First-principles data

transition-state theory on RPBE with r²SCAN+rVV10's prefactor predicts that a single Zn adatom on a pseudomorphic Zn monolayer on Cu(100) (remark: not checked against measurements; the added element's arrangement is assumed; only a scale, as the barrier is under 3 kT) has a rate per path of hopping in the easiest direction (250 °C) of 4.2e+11 s⁻¹ and a rate per path of hopping in the easiest direction (400 °C) of 6.9e+11 s⁻¹.

transition-state theory on PBEsol with r²SCAN+rVV10's prefactor predicts that a single Cu adatom on the Ru(0001) surface whose outermost layer is one-quarter W (remark: not checked against measurements; the added element's arrangement is assumed; only a scale, as the barrier is under 3 kT) has a rate per path of hopping in the easiest direction (400 °C) of 1.2e+11 s⁻¹.